Simulation summary

crystal	symmetry	functional	result
Rb4Ca3Br10	I4/mmm	r²SCAN+rVV10	electron mass (in the ab plane) 0.38 m_e; electron mass (along c) 0.40 m_e
InCrTaO6	P42nm	r²SCAN+U	electron mass (in the ab plane) 3.5 m_e; electron mass (along c) 11 m_e
Na3ScPu2S6	C2/m	DFT (r2SCAN)	electron mass (along b) 14 m_e
AcCuIrO5	P-1	DFT (r2SCAN)	electron mass (at 8° from [10−1]) 2.7 m_e; electron mass (at 11° from b) 4.8 m_e; electron mass (at 21° from [101]) 8.0 m_e